Calculated properties

amorphous SiO2 with 4.1 OH/nm², reaction [CHO2]* + HfCl4 → Cl* + [CHO2]HfCl3 at a full inhibitor layer of HCOOH (bound by HCOOH + OH* → CHO2* + H2O; 4.1 per nm²), 1.45 nm² supercell, gas pressure 10 Pa
functional: transition-state theory on ωB97M-V//r2SCAN+rVV10
remark: not checked against measurements; from a constrained structure, not a true saddle; one patch of a glass that a learned potential made; the slab has a lower form; with estimated vibrations
E_a(from adsorbed state, 250 °C) in the Arrhenius rate law: 1.38 eV
log10(k/s⁻¹) from the adsorbed state at 250 °C: -0.2
log10 of the backward rate constant (s⁻¹) at 250 °C: 4.7
log10 of the reactive sticking probability at 250 °C: -4.7